{"compound": "Ni4PtCo", "space_group": "C2/m", "method": "PBEsol", "average Co-site bond length (12 nearest neighbors) [Å]": 2.497}
{"compound": "Cu5Ni2Co", "space_group": "C2/m", "method": "r2SCAN", "average Co-site bond length (12 nearest neighbors) [Å]": 2.503}